First-principles data

r2SCAN meta-GGA gives AlIr2Sc (Fm-3m) a bulk modulus B of 213 GPa.

r2SCAN meta-GGA gives C6Ca2Y (Immm) a bulk modulus B of 79 GPa.